First-principles data

At the DFT-r2SCAN level, interstitial O at the core of the pure-edge Lomer dislocation with Si core atoms in silicon carbide (F-43m) (Burgers vector 1/2⟨110⟩, line along ⟨110⟩, glide plane (001), core structure: 5/7 ring, one defect per 12.3 Å of line) (remark: this method missed its lab check in Si; the crystal between the cell's cores is strongly sheared) shows an E_b to the dislocation (q = 0, E_b > 0 attractive) of 4.59 eV.